Simulation summary

Pt4 cluster adsorbed on clean AlN(10-10) (prior to any reaction with the substrate) was studied in rev-vdW-DF2 (remark: the same calculation in r2SCAN+rVV10 missed its lab check; a larger cell may hold a lower, longer shape), where its energy of the heaped or upright form less the flat-lying form equals 0.43 eV.
Within r2SCAN with a full core hole, an O atom (neighbours Zn at 1.96 Å (which has 4 O), In at 2.10 Å (6 O), In at 2.11 Å (6 O), Zn at 2.25 Å (5 O)) in InGaZnO₄ in the amorphous phase (quenched structure 8, no defects, broadening of 1 eV, energy axis shifted so the ZnO peak matches experiment) (remark: such values missed their lab check; a learned potential made the glass) is found to have an O K-edge onset energy (σ = 0.25 Mb) of 531.55 eV, a normalized first moment of the O K-edge XAS spectrum over 528–548 eV of 538.81 eV, an E_peak (O K-edge XAS, peak 1 of 4) of 533.5 eV, an O K-edge XAS peak position (peak 2 of 4) of 538.4 eV, an O K-edge XANES peak position (peak 3 of 4) of 541.7 eV and an O K-edge XAS peak position (4th of 4 peaks) of 544.7 eV.
Within RPBE//r2SCAN+rVV10, the reaction SiH2Cl* → SiH2* + Cl* (further dissociation; following SiH2Cl2 → SiH2Cl* + Cl*; the grafted Si is bonded to three Cu of the surface) on Cu(111) clean surface (surface supercell of 0.88 nm²) (remark: not checked against measurements) is found to have a barrier height of 0.53 eV and a reverse reaction barrier of 0.15 eV.
The reaction Si2H6(g) → Si2H5* + H* (dissociative adsorption) at the two atoms of one dimer (bare Si and bare Si) on otherwise Cl-covered Si(001)-2×1 (2.36 nm² cell) was studied in RPBE//r2SCAN+rVV10 (remark: not checked against measurements), where its energy of adsorption before reaction, with negative values for bound states equals -0.01 eV and its energy of reaction, from isolated reactants to product equals -1.55 eV.